{"compound": "a single Al adatom on Ti(0001) under 1.5% of biaxial compression", "method": "GGA-PBEsol", "remark": "the program warned about an electronic state", "distance to the nearest Ti atom (at the easiest hop's saddle) [Å]": 2.45, "height above the clean surface's outermost atom (at the easiest hop's saddle) [Å]": 1.94, "magnitude of its Hirshfeld spin moment (at the easiest hop's saddle) [μB]": 0.01}